| formula | space group | case | theory | result |
|---|---|---|---|---|
| Sn3TaS2Se6 | P2/m | two-dimensional structure, 1L | r²SCAN+D3(BJ)+SOC | density of states within about 0.2 eV of the Fermi level 0.146 states/eV per atom |
| ZnHf2C | R-3m | neutral missing Zn atom (v_{Zn}), 28-atom supercell | DFT-r2SCAN | mean outward shift of the defect site's first shell of neighbours 0.005 Å; largest shift of a host atom 0.033 Å |
| Al5Ru6Nb | Immm | (001) slab, 6.4-Å-thick slab | DFT-r2SCAN | mean distance to the nearest neighbour 2.574 Å; distance between the film's outermost nuclei 4.263 Å; shortest distance between two atoms 2.552 Å |
| HgLi2SiSe4 | I-42m | - | DFT-PBEsol | formation energy -0.71 eV/atom |
| Co4Se7S | R3 | - | DFT-r2SCAN | formation energy -0.27 eV/atom |
| BiAu4Pd4 | I4/mmm | (100) slab, 8.7-Å-thick slab | r²SCAN+SOC | work function 4.71 eV |
| GaZnTi2 | P4/mmm | Sn replacing Ga (Sn_{Ga}), sublattice concentration 1/8 | DFT-r2SCAN | lattice constant a 3.997 Å; lattice constant c 3.888 Å; mean distance from the doped site to its 12 nearest neighbours 2.852 Å; change in volume per atom 1.447 % |
| PbCO2Cl | C2/m | (110) slab, 4.1-Å-thick slab | DFT-PBEsol | electron affinity 3.73 eV |
| InTlF3 | C2/m | (110) slab, 8.4-Å-thick slab | DFT-HSE06 | computed smallest direct gap 3.823 eV |
| CoNi2Ga6 | P-3m1 | - | r²SCAN+rVV10 | density of states within about 0.4 eV of the Fermi level 0.484 states/eV per atom |
| BaCaHgBi2 | Cmc21 | - | DFT-PBEsol | volume 33.3 Å³/atom |
| Hf3Ti3CoSb2 | P-62m | - | DFT (LDA) | formation energy -0.49 eV/atom |